{"formula": "initially unpassivated, dimerized silicon (100) in the buckled p(2×2) structure, after adsorbing 3.4 hydrogen atoms per nm²", "case": "removal of one surface atom as SiH2(g), simulation cell with a 1.18 nm² cross-section parallel to the surface", "xc": "RPBE//r2SCAN+rVV10", "remark": "not checked against measurements; an upper bound", "lowest-energy removal cost among the sites examined, any ligands taken off the surface [eV]": 5.54}
{"formula": "AlN(10-10), with one NH2 on each top Al and one H on each top N, after replacing 4.3 NH2 per nm² by Cl", "case": "removal of one surface atom as AlCl3(g), simulation cell with a 0.93 nm² cross-section parallel to the surface", "xc": "rev-vdW-DF2//r2SCAN+rVV10", "remark": "not checked against measurements; an upper bound", "lowest-energy removal cost among the sites examined, any ligands taken off the surface [eV]": 7.67}
{"formula": "Mo(110) surface carrying 4.8 adsorbed chlorine atoms per nm², with no termination before adsorption", "case": "removal of one surface atom as Mo(g), simulation cell with a 0.84 nm² cross-section parallel to the surface", "xc": "r2SCAN+rVV10", "remark": "not checked against measurements; an upper bound", "lowest-energy removal cost among the sites examined, any ligands taken off the surface [eV]": 6.90}
{"formula": "Cu(110) surface carrying 5.6 adsorbed oxygen atoms per nm², with no termination before adsorption", "case": "removal of one surface atom as Cu(g), simulation cell with a 0.72 nm² cross-section parallel to the surface", "xc": "rev-vdW-DF2//r2SCAN+rVV10", "remark": "not checked against measurements; a rebuilt layer, which a real surface needn't reach; an upper bound", "lowest-energy removal cost among the sites examined, any ligands taken off the surface [eV]": 3.68}